a mean-field microkinetic model on RPBE//rev-vdW-DF2 (worse than guessing on published processes) predicts that the MoCl4/CH3OH thermal ALD process for Mo on Mo(321) (doses: 10 Pa for 2 s then 100 Pa for 10 s, with 5 s purges) (remark: this model missed its lab check; every site acts as a step edge in the model; saturation is unsure, as dense layers rebuild the surface; etching; that may be false, as this functional puts deposition too far uphill; etching may be this functional's error) has a net Mo growth per cycle (400 °C) of -2.3 atoms/nm².
r2SCAN+rVV10 predicts that the 3-cation-layer free-standing (111) slab of cubic P-43m HfO2 (bare, held to its symmetry) (remark: not checked against measurements; keeps its phase only while its symmetry is held) has a surface stress along the cell's 7.16 Å edge (positive if tensile) of 6.04 N/m, a surface stress perpendicular to the cell's 7.16 Å edge (positive if tensile) of 6.03 N/m and a magnitude of the shear surface stress along the cell's 7.16 Å edge of 0.01 N/m.
r2SCAN meta-GGA gives an O atom (bonded to 3 In; 3.37 Å from the defect) at an O vacancy (charge 0; the missing O was bonded to 4 In; nearest metals In at 1.7 Å, In at 2.3 Å, In at 2.6 Å, In at 2.7 Å and Ga at 3.4 Å) in amorphous indium gallium zinc oxide with an atomic ratio of In:Ga:Zn = 10:1:1 (remark: not checked against measurements; a learned potential made the glass; it may ionize in a larger cell; with the core hole its sign may differ) an initial-state O 1s binding-energy shift (relative to its element's mean in the defect-free film) of 0.20 eV and an initial-state O 1s binding-energy shift (relative to the same atom without the defect) of 0.07 eV.
RPBE//rev-vdW-DF2 gives NH3 adlayer on Si-terminated TiSi2 (C54) (111) (1.36 nm² cell) (remark: not checked against measurements; the surface itself rearranges; at best metastable in rev-vdW-DF2; a forced packing, past saturation) a mean adsorption energy per adsorbate (negative if bound) (5.1 per nm²) of 0.26 eV.
transition-state theory on r2SCAN+rVV10 (no better than guessing on published processes) gives the initial uptake of Mo(CO)6 after the inhibitor acetic acid (100 Pa; a full layer wherever it stays) on bare W(110) versus amorphous Si3N4 with 4.3 NH2 and 4.3 NH per nm² (precursor at 10 Pa) (remark: this method missed its lab check on sticking probabilities; first steps on ideal surfaces, not a film's selectivity; one patch of a glass that a learned potential made; the slab has a lower form; this approach missed its lab check on selectivity; uptake on W(110) may be too low) a log10 of the uptake rate on W(110) over that on Si3N4 (150 °C) of -4.6, a log10 of the uptake rate on W(110) over that on Si3N4 (250 °C) of -4.1 and a log10 of the uptake rate on W(110) over that on Si3N4 (350 °C) of -3.8.
r2SCAN meta-GGA predicts that O adsorbed on Si-terminated NiSi(001) (MnP structure, one adatom per cell) (cut with its top layer 0.59 Å above the next (Ni) layer, 103 Å² surface cell) (remark: the bare face reconstructs in this cell) has a mean Si-O bond length between added atoms and the substrate of 1.69 Å.
GGA-PBEsol predicts that perovskite CaTiO3 with 2 Ca replaced by La and 2 Ti by Al in a supercell of 8 formula units (one quasi-random cell, stress-free, space group P1, pseudocubic axes a ≤ b ≤ c, single domain at 0 K and fixed strain) (remark: the same calculation in r2SCAN+rVV10 missed its lab check; the perovskite cell's tilts and polarity may come from its cation order; the cell is polar, so this may be a frozen ferroelectric's response; r2SCAN+rVV10 overestimates undoped CaTiO3's permittivity) has a mean static permittivity of 94.0, a static permittivity along a of 99.6, a static permittivity along b of 96.4 and a static permittivity along c of 86.0.
r2SCAN meta-GGA predicts that the Ta-terminated rock-salt TaN(111) / C54 TiSi2(001) junction (listed from the bottom up, matched at 7:3 surface cells, strained by up to 0.3%, each crystal's close-packed rows turned from the last one's by 18°, with a the shortest axis and c the longest) (remark: an idealized interface) has an interlayer spacing (between the lower TaN and the upper TiSi2) of 2.25 Å, a shortest N-Si distance (between the lower TaN and the upper TiSi2) of 3.52 Å, a shortest N-Ti distance (between the lower TaN and the upper TiSi2) of 3.75 Å, a shortest Ta-Si distance (between the lower TaN and the upper TiSi2) of 2.48 Å and a shortest Ta-Ti distance (between the lower TaN and the upper TiSi2) of 2.67 Å.
HSE06 hybrid DFT predicts that an interstitial P atom (P_i) in wurtzite cadmium selenide (remark: this charge state isn't settled) has a distance from the P atom to its nearest neighbour, Se (charge +3) of 2.31 Å, a distance from the P atom to its nearest neighbour, Se (charge +1) of 2.32 Å, a distance from the P atom to its nearest neighbour, Se (charge 0) of 2.20 Å and a distance from the P atom to its nearest neighbour, Se (charge -1) of 2.26 Å.
PBEsol on HSE06 geometries gives a vacancy of Hf next to a vacancy of O in HfZrO4 (Pc) (polar orthorhombic phase, Hf and Zr in alternate (001) planes, charge -3, spin 1/2, on the O site with 2 Hf and 1 Zr at a mean 2.11 Å, about C1 symmetry, nucleus: Zr with 7 O at 2.04 to 2.28 Å, 3.55 Å from the atom with the most spin) (remark: hardly checked against measurements for such a metal; the orbital term is left out, and may be large; the isotropic part lacks core polarization) an axial ⁹¹Zr hyperfine coupling b (A∥ = a + 2b) of 0.81 MHz.
LAK ΔSCF on r2SCAN geometries gives an O atom (of a hydroxyl; neighbours Zn at 1.94 Å (which has 4 O), Zn at 1.98 Å (4 O), Zn at 2.16 Å (4 O); H at 0.998 Å; 1.0 Å from the defect) at interstitial H (charge +1; as a hydroxyl; nearest metals Zn at 2.2 Å, Zn at 2.4 Å, Ga at 2.4 Å, Zn at 2.5 Å and Zn at 2.5 Å) in amorphous indium gallium zinc oxide with an atomic ratio of In:Ga:Zn = 1:3:2 (remark: a learned potential made the glass; without the cell's charged background, about 0.2 eV higher per unit of positive charge) a core-level O 1s binding-energy shift (relative to its element's mean in the defect-free film) of 1.17 eV.
a collision-limit estimate on r2SCAN-D4//PBE0-D3(BJ) gives the gas-phase reaction [GaFCl2]2 → 2 GaFCl2 (remark: not checked against measurements) a log10 of an upper bound on the high-pressure rate constant in s⁻¹ (200 °C) of 1.7, a log10 of an upper bound on the high-pressure rate constant in s⁻¹ (300 °C) of 4.9 and a log10 of an upper bound on the high-pressure rate constant in s⁻¹ (400 °C) of 7.1.